DFT results

Ca5Al6O14 (space group Cmc21)
functional: r2SCAN meta-GGA
remark: signs depend on the cell's orientation
ions' part of the Pockels coefficient (r51): 0.59 pm/V
ions' part of the Pockels coefficient (r23): -0.20 pm/V
ions' part of the Pockels coefficient (r42): 0.26 pm/V
ions' part of the Pockels coefficient (r13): 0.13 pm/V
ions' part of the Pockels coefficient (r33): -0.09 pm/V

YAB (YAl<sub>3</sub>(BO<sub>3</sub>)<sub>4</sub>) (space group No. 155)
functional: r2SCAN meta-GGA
remark: signs depend on the cell's orientation
ions' part of the Pockels coefficient (r11): 0.68 pm/V
ions' part of the Pockels coefficient (r41): 0.12 pm/V

Be2SnSiP4 (space group I-4)
functional: r2SCAN meta-GGA
remark: signs depend on the cell's orientation
ions' part of the Pockels coefficient (r63): 0.00 pm/V
ions' part of the Pockels coefficient (r41): 0.34 pm/V
ions' part of the Pockels coefficient (r51): -0.05 pm/V
ions' part of the Pockels coefficient (r13): -0.14 pm/V

rhombohedral RbIO<sub>3</sub> (space group No. 160)
functional: r2SCAN meta-GGA
remark: signs depend on the cell's orientation
ions' part of the Pockels coefficient (r33): -3.13 pm/V
ions' part of the Pockels coefficient (r51): -2.26 pm/V
ions' part of the Pockels coefficient (r13): -1.76 pm/V
ions' part of the Pockels coefficient (r22): 1.61 pm/V

monoclinic Ca<sub>4</sub>Al<sub>2</sub>Si<sub>2</sub>O<sub>11</sub> (space group No. 5)
functional: r2SCAN meta-GGA
remark: signs depend on the cell's orientation
ions' part of the Pockels coefficient (r32): 1.04 pm/V
ions' part of the Pockels coefficient (r43): 0.61 pm/V
ions' part of the Pockels coefficient (r12): -0.31 pm/V
ions' part of the Pockels coefficient (r61): -0.19 pm/V
ions' part of the Pockels coefficient (r52): -0.25 pm/V
ions' part of the Pockels coefficient (r22): -0.12 pm/V

orthorhombic Ba<sub>2</sub>MgAs<sub>2</sub> (space group No. 36)
functional: r2SCAN and r2SCAN+rVV10
remark: signs depend on the cell's orientation
ions' part of the Pockels coefficient (r33): -2.49 pm/V
ions' part of the Pockels coefficient (r23): 1.55 pm/V
ions' part of the Pockels coefficient (r42): 1.45 pm/V
ions' part of the Pockels coefficient (r13): 0.75 pm/V
ions' part of the Pockels coefficient (r51): 0.44 pm/V

alpha-CdP<sub>2</sub>
functional: r2SCAN meta-GGA
remark: signs depend on the cell's orientation
ions' part of the Pockels coefficient (r42): 0.22 pm/V
ions' part of the Pockels coefficient (r33): -0.20 pm/V
ions' part of the Pockels coefficient (r23): -0.50 pm/V
ions' part of the Pockels coefficient (r51): -0.03 pm/V
ions' part of the Pockels coefficient (r13): 0.16 pm/V

hilgardite-1A (Ca2B5O9Cl·H2O) (space group P1)
functional: r2SCAN meta-GGA
remark: signs depend on the cell's orientation
ions' part of the Pockels coefficient (r51): -2.15 pm/V
ions' part of the Pockels coefficient (r61): -1.72 pm/V
ions' part of the Pockels coefficient (r13): -0.76 pm/V
ions' part of the Pockels coefficient (r42): -0.73 pm/V
ions' part of the Pockels coefficient (r11): -0.53 pm/V
ions' part of the Pockels coefficient (r23): -0.65 pm/V

rhombohedral InNb<sub>3</sub>(PO<sub>4</sub>)<sub>6</sub> (space group No. 146)
functional: r2SCAN meta-GGA
remark: signs depend on the cell's orientation
ions' part of the Pockels coefficient (r33): 1.47 pm/V
ions' part of the Pockels coefficient (r11): 0.79 pm/V
ions' part of the Pockels coefficient (r22): -0.40 pm/V
ions' part of the Pockels coefficient (r13): -0.37 pm/V
ions' part of the Pockels coefficient (r41): -0.14 pm/V
ions' part of the Pockels coefficient (r51): 0.18 pm/V

trigonal LaGeSbO<sub>6</sub> (space group No. 149)
functional: r2SCAN meta-GGA
remark: signs depend on the cell's orientation
ions' part of the Pockels coefficient (r22): 0.19 pm/V
ions' part of the Pockels coefficient (r41): -0.16 pm/V

tetragonal ZnCN<sub>2</sub> (space group No. 122)
functional: r2SCAN meta-GGA
remark: signs depend on the cell's orientation
ions' part of the Pockels coefficient (r63): 1.00 pm/V
ions' part of the Pockels coefficient (r41): -0.70 pm/V

hexagonal YScO<sub>3</sub> (space group No. 185)
functional: r2SCAN meta-GGA
remark: signs depend on the cell's orientation
ions' part of the Pockels coefficient (r33): -1.47 pm/V
ions' part of the Pockels coefficient (r13): 0.46 pm/V
ions' part of the Pockels coefficient (r51): 0.35 pm/V

ScWN3 (space group R3c)
functional: r2SCAN meta-GGA
remark: signs depend on the cell's orientation
ions' part of the Pockels coefficient (r33): 9.05 pm/V
ions' part of the Pockels coefficient (r51): 9.27 pm/V
ions' part of the Pockels coefficient (r13): 3.22 pm/V
ions' part of the Pockels coefficient (r22): 0.89 pm/V

BiInSe3 (space group R3m)
functional: r2SCAN and r2SCAN+rVV10
remark: signs depend on the cell's orientation
ions' part of the Pockels coefficient (r33): -3.56 pm/V
ions' part of the Pockels coefficient (r22): 3.41 pm/V
ions' part of the Pockels coefficient (r51): 2.78 pm/V
ions' part of the Pockels coefficient (r13): 0.57 pm/V

cubic Ca<sub>4</sub>Ta<sub>6</sub>O<sub>19</sub> (space group No. 197)
functional: r2SCAN meta-GGA
remark: signs depend on the cell's orientation
ions' part of the Pockels coefficient (r41): 2.06 pm/V

Hf2TiNi4Sb4 (space group I-42m)
functional: r2SCAN meta-GGA
remark: signs depend on the cell's orientation
ions' part of the Pockels coefficient (r41): -0.47 pm/V
ions' part of the Pockels coefficient (r63): -0.47 pm/V

orthorhombic AlPS<sub>4</sub> (space group No. 16)
functional: r2SCAN and r2SCAN+rVV10
remark: signs depend on the cell's orientation
ions' part of the Pockels coefficient (r52): 0.18 pm/V
ions' part of the Pockels coefficient (r41): -0.05 pm/V
ions' part of the Pockels coefficient (r63): -0.07 pm/V

Rb2PbO3 (space group Cmc21)
functional: r2SCAN meta-GGA
remark: signs depend on the cell's orientation
ions' part of the Pockels coefficient (r23): 1.28 pm/V
ions' part of the Pockels coefficient (r42): 1.00 pm/V
ions' part of the Pockels coefficient (r51): -0.97 pm/V
ions' part of the Pockels coefficient (r13): -0.31 pm/V
ions' part of the Pockels coefficient (r33): -0.63 pm/V

tetragonal CuBe<sub>2</sub>GaS<sub>4</sub> (space group No. 121)
functional: r2SCAN meta-GGA
remark: signs depend on the cell's orientation
ions' part of the Pockels coefficient (r41): -0.21 pm/V
ions' part of the Pockels coefficient (r63): -0.17 pm/V

tetragonal AgInSnSe<sub>4</sub> (space group No. 82)
functional: r2SCAN and r2SCAN+rVV10
remark: signs depend on the cell's orientation
ions' part of the Pockels coefficient (r41): -1.82 pm/V
ions' part of the Pockels coefficient (r63): -0.96 pm/V
ions' part of the Pockels coefficient (r51): 0.82 pm/V
ions' part of the Pockels coefficient (r13): 0.18 pm/V

rhombohedral BiMg<sub>2</sub>ScO<sub>6</sub> (space group No. 146)
functional: r2SCAN meta-GGA
remark: signs depend on the cell's orientation
ions' part of the Pockels coefficient (r33): -1.86 pm/V
ions' part of the Pockels coefficient (r13): 3.01 pm/V
ions' part of the Pockels coefficient (r22): 0.97 pm/V
ions' part of the Pockels coefficient (r51): 0.25 pm/V
ions' part of the Pockels coefficient (r41): 0.41 pm/V
ions' part of the Pockels coefficient (r11): 0.42 pm/V

hexagonal Zn<sub>2</sub>WMoN<sub>4</sub> (space group No. 187)
functional: r2SCAN meta-GGA
remark: signs depend on the cell's orientation
ions' part of the Pockels coefficient (r22): -0.02 pm/V

tetragonal MgZnGeO<sub>4</sub> (space group No. 91)
functional: r2SCAN meta-GGA
remark: signs depend on the cell's orientation
ions' part of the Pockels coefficient (r41): 0.00 pm/V

orthorhombic IOF<sub>3</sub> (space group No. 19)
functional: r2SCAN and r2SCAN+rVV10
remark: signs depend on the cell's orientation
ions' part of the Pockels coefficient (r63): -2.10 pm/V
ions' part of the Pockels coefficient (r52): -1.87 pm/V
ions' part of the Pockels coefficient (r41): -1.82 pm/V